According to hybrid DFT (HSE06), MgTl2SiSe4 (I-42m) (+2% biaxial strain in the (001) plane) has a volume of 28.2 Å³ per atom.